free-standing HfO2 slab (parent phase: tetragonal P42/nmc, orientation: (110), cation layers: 6), Miller indices referred to a 3.6 × 3.6 × 5.2 Å cell, clean surface, symmetry-constrained; r²SCAN+rVV10 (remark: not checked against measurements; keeps its phase only while its symmetry is held); surface stress σ_s parallel to the 5.04 Å side of the cell (+ tensile, − compressive): 4.36 N/m; surface stress τ transverse to the 5.04 Å unit-cell edge (τ > 0 tensile): 6.72 N/m; absolute value of the shear surface stress τ_xy with x parallel to the 5.04 Å lattice vector: 0.02 N/m